DFT results

* V5Al2C3 [R-3m, #166], (10-11) surface plane: r2SCAN surface formation energy 2.49 J/m²
* Cu6PtO8 [Immm, #71], (011) surface plane, slab: large: RPBE (remark: relaxed again to a volume 9% larger than its try's) RPBE adsorption energy of H2O -0.63 eV, RPBE adsorption energy of NH3 -0.97 eV, RPBE adsorption energy difference (H2O minus NH3) 0.34 eV
* Pt2AlGe [Pmc21]: r2SCAN crystallographic density D_x 12.75 g/cm3, formation energy ΔE_cp relative to the most competing phases 17 meV/atom, crystal binding energy relative to isolated atoms 5.48 eV atom⁻¹, density of states at the Fermi level 0.21 per eV per atom
* LaLuB2O6 [P21/c, #14]: HSE06 computed minimum direct band gap 7.03 eV
* Zr3Nb2Ga3B [P63/mcm, #193], (0001) surface plane: r2SCAN E_vac − E_F 3.79 eV
* SiO2 [Pm-3m]: DD-r2SCANH smallest vertical gap relative to the band gap E_g, both from DD-r2SCANH 0.00 eV
* Cd7InP16 [P1, #1]: r2SCANh computed SOC-corrected band gap 0.50 eV, formation energy ΔE_cp relative to the most competing phases 47 meV/atom
* RbAlTe2 [C2/c, #15]: HSE06 computed minimum direct band gap 3.09 eV, computed SOC-corrected band gap 2.63 eV